Calculated properties

ScPt2Zn2Ga2 (R-3m) by DFT (PBEsol) (remark: without LO-TO splitting) -> maximum zone-center phonon frequency (no LO-TO splitting) 286 cm⁻¹
In3GaPAs3 (P1) by LMBJ -> computed largest energy gap near the Fermi level 0.765 eV, computed gap between the highest occupied and lowest unoccupied levels 0.765 eV
KGeCl3 (P-1) by DD-RSH-CAM -> computed largest energy gap near the Fermi level 6.098 eV, computed gap between the highest occupied and lowest unoccupied levels 6.098 eV
Cu3Au-type Pt3In, Zn substituting for Pt, 1 in every 24 substituted by hybrid DFT (HSE06) -> DOS within ~0.4 eV of EF 0.461 states/eV per atom
Cr4Co3IrC2 (Cm) by DFT (r2SCAN) (remark: doubtful) -> DOS within ~0.4 eV of EF 0.904 states/eV per atom, near-EF spin polarization -19.23 %, largest atomic spin magnetic moment 1.869 μ_B
B2 CaHg, (110) slab, film 13.1 angstroms in thickness by CHGNet 0.3.0 (machine-learned potential) -> surface formation energy 0.33 J/m²
MnF2 (manganese(II) fluoride) (Pbcn), Co substituting for Mn, 1 in every 8 substituted by DFT (r2SCAN) -> total spin moment per cell 2 μ_B, largest atomic spin magnetic moment 4.388 μ_B
La2CuSn6 (Amm2), (010) surface, 4.5 Å film by hybrid DFT (HSE06) (remark: doubtful: it includes the strain energy of another functional's geometry) -> surface formation energy 0.77 J/m²